Calculated properties

compound, space group, functional, remark, result
HgMgO2, "R-3m, #166", HSE, -, calculated bandgap energy 3.2 eV
stannite ZnCu2GeS4, -, "derived from AMSET without the carriers' screening of phonons (r2SCAN's bands fitted to HSE06's, with spin-orbit coupling), and from the phonons' Boltzmann equation (r2SCAN+rVV10)", -, peak n-type ZT at 600 K with the lattice thermal conductivity scaled from 300 K 0.117
ZnNd2Si3, "P6/mmm, #191", "r2SCAN, for the best-conducting or the mean polarisation", above a zero of ε1 at 1.15 eV that is too damped to count, lowest plasmon excitation energy (polarization-averaged or polarized along the best-conducting direction) 14.89 eV
Zr2HfSb4, "I-42d, #122", r2SCAN+rVV10, -, magnetic moment 0.0 Bohr magnetons per atom
Ga2InTe3, "C2/m, #12", r²SCAN, -, calculated bandgap energy 1.4 eV
LiTi4N5, I4/m, GGA-PBEsol, -, modulus of rigidity (G) 200 GPa; Young's modulus of elasticity 479 GPa
Ga5As3S3, Pmm2, BSE on r2SCAN, -, X-ray linear dichroism (XLD) at the sulfur K edge 0.25 Mb; BSE depth of the lowest-energy S K-edge XAS peak below the CBM -0.3 eV
Cd2MgS3, "Cmc21, #36", Boltzmann equation in r2SCAN, -, "off-diagonal share of the lattice thermal conductivity at 300 K from r2SCAN Boltzmann transport 1.24 %; anisotropy factor κ_lat(max)/κ_lat(min) at T = 300 K from the BTE with the r2SCAN meta-GGA 1.19; lattice contribution to the thermal conductivity along the least conducting axis at 300 K, calculated by solving the BTE with the r²SCAN functional 6.34 W/(m·K); average phonon linewidth-to-frequency ratio at 300 K from the Boltzmann transport equation with r2SCAN 1.37 %; average κL (r2SCAN, 300 K) 6.9 W/(m·K)"
Zr2YN3, "I4/mmm, #139", r²SCAN, -, "superconducting gap variation across the Fermi surface (r2SCAN, SOC-corrected where applicable) 38 %; clean-limit London penetration depth (r2SCAN, with any spin-orbit correction) 41 nm; ξ_clean (r²SCAN, incl. spin-orbit coupling correction, if any) 85 nm; r2SCAN λ⟨ω²⟩ with spin-orbit correction where applied 961 meV²; logarithmic average phonon frequency ω_log 29.0 meV"
In3IrSc4, "Im-3m, #229", r²SCAN, -, average volume per atom 20 Å³/atom
VSCl, "I-4m2, #119", r²SCAN, -, B0 43 GPa
HgLi2SiTe4, "I-42m, #121", "PBEsol, with HSE06's band energies", -, "share of electron resistivity from LA and TA phonon scattering (nearest 5%) 0.00 %; electron transport lifetime τtr 48 fs; mobility of electrons along the most favourable axis, calculated with full matrix elements 490 cm² V⁻¹ s⁻¹; n-type Seebeck coefficient magnitude predicted by that model for 10¹⁸ carriers/cm³ 290 uV/K; n-type density-of-states effective mass from HSE06 bands 0.19 m₀; basal-plane electron mobility (tetragonal, trigonal or hexagonal crystal) 490 cm² V⁻¹ s⁻¹"
Y2PdGa, P21/m, r²SCAN, -, calculated bandgap energy 0.0 eV
Ca2Ge, Pnma, HSE, -, valence-band Nv*K* at the HSE06 level 2.4; hole mass mh along the lowest-mass direction with the HSE06 hybrid functional 0.15 m₀; largest eigenvalue of the HSE06 hole effective mass tensor 1.84 m₀; smallest HSE06-calculated vertical energy distance from the hole band to the next band near the VB edge 0.47 eV; assured HSE06 complexity factor for holes 2.4; assured hole density-of-states effective mass (HSE06) 0.68 m₀
GaNaTe2, "I4/mcm, #140", r²SCAN, -, ion-clamped dielectric constant (r²SCAN) 8.35
SnAgCa, "P-6m2, #187", r²SCAN, -, theoretical density 6.01 g/cc; E_compound − E_competing phases -39 meV/atom; cohesive energy 3.30 eV/atom; total density of states (TDOS) at EF 0.23 per eV per atom